First-principles data

At the DFT (r2SCAN) level, Mo_i in a-C:H with 36 at.% H (mean over cells' lowest sites) (remark: not checked against measurements; the glass is a bond-switching model; charge or spin leaves the guest in some cells; inside a band) shows a transition level above valence band (+2/+1) of -0.96 eV.
According to DFT (r2SCAN), N on O's site in amorphous In-Ga-Zn oxide (In:Ga:Zn = 2:3:1) (at an O site originally bonded to Ga at 1.86 Å, In at 2.05 Å, Ga at 2.23 Å) (remark: a learned potential made the glass; not checked against measurements, and a related check on crystals missed; one site in one model; may include the glass's own relaxation) has a transition level above valence band (+1/-1) of 0.92 eV.
At the DFT (r2SCAN) level, an extra Mg atom in amorphous SiO2 (mean over cells' lowest sites) (remark: not checked against measurements; a learned potential made the glass) shows a transition level above valence band (+2/0) of 3.44 eV.
At the r²SCAN with HSE06 band edges + a polaron self-interaction correction level, B on the Ge site in alpha-quartz germanium(IV) oxide (remark: the host's gap may be too narrow; the carriers probably lie mostly on the host's atoms; this method missed its lab check) shows a transition level above valence band (0/-1) of 2.52 eV and a transition level below conduction band (0/-1) of 2.96 eV.
At the DFT (r2SCAN) level, oxygen interstitial (O_i) in amorphous Ga-Zn oxide with Ga:Zn = 1:1 (at a site where it rests at charge 0 as a peroxide ion, with O bonded to Zn at 1.99 Å, Ga at 2.01 Å, and O bonded to Ga at 1.89 Å) (remark: a learned potential made the glass; not checked against measurements, and a related check on crystals missed; one site in one model; includes a lasting rearrangement of the glass) shows a transition level above valence band (0/-2) of 0.54 eV.
According to DD-PBE0 on r²SCAN geometries, an extra Ba atom in organosilicate glass (SiCOH) with one methyl group to each Si (mean over cells' lowest sites) (remark: not checked against measurements; the glass is a bond-switching model) has a transition level above valence band (+2/0) of 5.91 eV.
According to hybrid DFT (HSE06), As on the O site in ordered Hf0.5Zr0.5O2 [P21, #4] (an ordered alloy, on the 2a site with 2 Zr + 1 Hf + 1 O neighbours at a mean 2.21 Å) (remark: a charge may not be stable; the host's gap may be too narrow; not checked against measurements) has a transition level above valence band (+1/0) of 3.30 eV, a transition level below conduction band (+1/0) of 2.45 eV, a transition level above valence band (0/-1) of 3.32 eV and a transition level below conduction band (0/-1) of 2.43 eV.
At the DFT (r2SCAN) level, a Pt interstitial defect in β-trisilicon tetranitride [P63/m, #176] (net spin 0 μB at charge +2 and 1 μB at charge +1) (remark: the spin is unsure; this method missed its lab check) shows a transition level above valence band (+2/+1) of 0.34 eV and a transition level below conduction band (+2/+1) of 4.65 eV.
At the hybrid DFT (HSE06) level, B_Sn in free-standing monolayer 1T-SnS2 (remark: one charge is never the lowest in HSE06 (negative U); such values missed their lab check) shows a transition level above valence band (+1/0) of 1.81 eV, a transition level below conduction band (+1/0) of 0.72 eV, a transition level relative to the vacuum level (+1/0) of -5.64 eV, a transition level above valence band (0/-1) of 1.67 eV, a transition level below conduction band (0/-1) of 0.85 eV and a transition level relative to the vacuum level (0/-1) of -5.77 eV.
According to DD-r²SCAN, a substitutional N impurity paired with the C self-interstitial in cubic diamond (carbon) (in its lowest form at each charge) has a transition level above valence band (+1/0) of 0.70 eV, a pressure coefficient of the transition level's height above the valence band (+1/0) of 0 meV/GPa and a pressure coefficient of the transition level's depth below the conduction band (+1/0) of 5 meV/GPa.
At the DD-r²SCAN level, C on the N site paired with a missing B atom in cubic boron nitride (in its lowest form at each charge) (remark: not checked against measurements) shows a transition level above valence band (-1/-2) of 3.12 eV, a pressure coefficient of the transition level's height above the valence band (-1/-2) of 4 meV/GPa and a pressure coefficient of the transition level's depth below the conduction band (-1/-2) of 0 meV/GPa.
At the r²SCAN+rVV10 level, the I adatom defect in free-standing monolayer MoS2 (2H phase) (remark: such values missed their lab check) shows a transition level above valence band (+1/0) of 0.11 eV, a transition level below conduction band (+1/0) of 1.66 eV, a transition level relative to the vacuum level (+1/0) of -6.05 eV, a transition level above valence band (0/-1) of 1.44 eV, a transition level below conduction band (0/-1) of 0.33 eV and a transition level relative to the vacuum level (0/-1) of -4.72 eV.